r²SCAN predicts that Y3Ni2Si3 (Cmcm) has a DOS(E_F) of 0.31 per eV per atom. r2SCAN+rVV10 gives tetragonal Sc4BiSb3 (I4/mmm, #139) a DOS(E_F) of 0.15 per eV per atom. r²SCAN gives hexagonal TiRhAl (P-62m, #189) a DOS(E_F) of 0.32 per eV per atom. r²SCAN gives orthorhombic YCuGa2 (Cmmm, #65) a DOS(E_F) of 0.45 per eV per atom. r²SCAN predicts that BaZn2In2 (I4/mmm) has a DOS(E_F) of 0.43 per eV per atom. r²SCAN predicts that cubic MgHfNiIr (F-43m, #216) has a DOS(E_F) of 0.52 per eV per atom. r²SCAN gives NiRhPt6 (P4/mmm) a DOS(E_F) of 1.09 per eV per atom. r²SCAN predicts that SrNi3In2 (P6/mmm) has a DOS(E_F) of 0.33 per eV per atom. r²SCAN gives orthorhombic Ba3In2Sn2 (Immm, #71) a DOS(E_F) of 0.35 per eV per atom. r²SCAN predicts that rhombohedral VMo7 (R-3m, #166) has a DOS(E_F) of 0.49 per eV per atom. r²SCAN predicts that orthorhombic Sr2GaSn3 (Pmm2, #25) has a DOS(E_F) of 0.37 per eV per atom. r²SCAN gives orthorhombic Y3Si2 (Immm, #71) a DOS(E_F) of 0.61 per eV per atom.